{"compound": "hexagonal HfPdSb", "space_group": "#189", "system": "biaxially strained by +1% in the (0001) plane", "method": "CHGNet 0.3.0 (machine-learned potential)", "volume [Å³/atom]": 19.6}
{"compound": "rhombohedral Hg4Se3Te", "space_group": "#160", "method": "DFT (r2SCAN)", "volume [Å³/atom]": 31.1}